Compound, Functional, Remark, Result
gas-phase fragmentation of the SbFCl⁻ anion to Cl⁻ and neutral SbF, ωB97M-V//ωB97X-D3(BJ), not checked against measurements; a ground state's spin is unsure, dissociation energy at 0 K 1.41 eV
bimolecular gas-phase addition step CH3OH + RuOF4 → Ru(CH3O)(OH)F4, ωB97X-D3(BJ), spin-contaminated, reaction entropy at 298 K and 1 bar -128.9 J/(mol K); zero-point contribution to the reaction enthalpy -6.2 kJ/mol